Computed values

GGA-PBEsol predicts that magnesium boron nitride (Mg3BN3) (P4/mmm) (-0.75% (100) biaxial strain) has an E_strained − E_unstrained of 1.289 meV atom⁻¹ and an average in-plane stress (σxx + σyy)/2 (tensile > 0) of -2.435 GPa.
r²SCAN predicts that Zr4RhCo3 (P4/mmm) has a density of states within about 0.2 eV of the Fermi energy of 1.053 states/eV per atom.
PET-OMat-S (machine-learned potential) predicts that ScGa2AlN4 (Pmm2) has a G_VRH of 73.06 GPa, a Young's modulus (Voigt–Reuss–Hill average) of 190.2 GPa, a polycrystalline Poisson's ratio ν (Hill average) of 0.301, a speed of sound (longitudinal, polycrystalline) of 7.507 km/s, a polycrystalline transverse sound velocity of 4.003 km/s and an elastic-constant Debye temperature TD of 578.8 K.
vdW-DF3-opt2 predicts that γ-MgH2 (Pbcn) has a hole effective mass mh* harmonically averaged over directions of 1.195 m_e.